DFT results

quartz (silicon(IV) oxide) in P3221, #154, Re dopant on a Si site (Re_{Si}), charge 0, spin 1/2, about C2 symmetry, nucleus: Re with 4 O at 1.86 to 1.89 Å, part of the defect and with the most spin | PBEsol on HSE06 geometries (remark: transition-metal guests' couplings missed their lab check; the orbital term is left out, and may be large) | anisotropic ¹⁸⁷Re hyperfine constant b (A∥ = a + 2b): -219 MHz